Calculated properties

SCAN run on cubic Cs2PdF6 (Fm-3m), +1% uniaxial strain along [111] (remark: doubtful) finished: directional harmonic mean hole mass ⟨1/mh*⟩⁻¹ = 5.263 m₀
MACE-MPA-0 (machine-learned potential) run on orthorhombic HfTi3Se5O3 (Pmm2) finished: average volume per atom = 20.1 Å³ per atom
optB88-vdW run on trigonal TiMoC (P3m1) finished: DOS within ~0.2 eV of EF = 0.636 states/eV per atom, mean Fermi velocity ⟨vF⟩ = 2.074 10⁵ m/s
r²SCAN run on SnVS4, 2D sheet finished: DOS within ~0.2 eV of EF = 0.203 states/eV per atom, spin polarisation in the vicinity of the Fermi level = 94.63 %, largest on-site spin moment = 1.063 μ_B
r2SCAN+D4 run on hexagonal Ag4CuAl5 (P-6m2), +2.25% shear strain between [11-20] and [0001] finished: DOS within ~0.2 eV of EF = 0.239 states/eV per atom
LDA run on wurtzite BN, +3% uniaxial strain along [0001], other dimensions held finished: wavenumber of the lowest-lying optical phonon at the Brillouin zone centre (negative if imaginary) = 471.5 cm⁻¹, direction-averaged optical dielectric constant = 4.631; vs experimental value: unstrained BN (zincblende, F-43m): electronic permittivity 4.46 (300 K)
MACE-MPA-0 (machine-learned potential) run on Cd2SnSiO6 (Fm-3m) finished: wavenumber of the lowest-lying optical phonon at the Brillouin zone centre (negative if imaginary) = -275.4 cm⁻¹
revPBE run on LaLuO3 (P3m1) finished: average volume per atom = 15.3 Å³ per atom
RPBE run on monoclinic Ba2LaTaO6 (C2/m), +1% biaxial strain in the (001) plane (remark: doubtful) finished: effective mass of electrons = 0.79 m₀
Stillinger-Weber (force field) run on Cd3HgZnSe5 (Cm), Cm order with 67% unlike pairs finished: energy relative to the Cm ordering with 33% unlike pairs = 0.764 meV per atom
r²SCAN run on trigonal Zr2Se3Te (P3m1) (remark: doubtful: it includes the strain energy of another functional's geometry) finished: formation energy from the elements = -1.29 eV per atom
vdW-DF-cx run on cubic AuGa3 (Pm-3n), at 5 GPa (remark: doubtful) finished: DOS within ~0.2 eV of EF = 0.399 states/eV per atom
GGA-PBEsol run on ZnAl2O4, sheet (remark: doubtful) finished: work function φ = 2.52 eV
GGA-PBE run on orthorhombic SnSi3O8 (Cmmm) (remark: doubtful: it includes the strain energy of another functional's geometry) finished: formation energy from the elements = -2.26 eV per atom
PBE+D3(BJ) run on trigonal WMoO4 (P-3m1) finished: average volume per atom = 11.5 Å³ per atom
WC run on tetragonal SrLaGaO4 (I4mm), +1% biaxial strain in the (110) plane (remark: doubtful) finished: directional harmonic mean hole mass ⟨1/mh*⟩⁻¹ = 2.314 m₀